compound	system	theory	energy relative to the unstrained cell [meV/atom]	mean in-plane stress, positive in tension [GPa]
stannite SnZnCu2Se4	+1.5% equibiaxial strain in (100)	PBE+D3	1.864	0.965